Simulation summary

## Ag2SnS2Se (Cmc21), (100) surface, 12.2 Å film
PBEsol results
conduction band minimum below the vacuum level: 4.51 eV

## (0 1 0) dithallium tritelluride surface (C2/c), slab thickness = 6.5 Å
HSE06 results
conduction band minimum below the vacuum level: 3.66 eV

## (0 1 0) monoclinic ferric arsenate surface, slab thickness = 12.2 Å
r²SCAN results
remark: not the ground state
conduction band minimum below the vacuum level: 5.67 eV

## Hg4ZnS5 (I-4m2), (100) surface, 8.1 Å film
HSE06 results
conduction band minimum below the vacuum level: 4.34 eV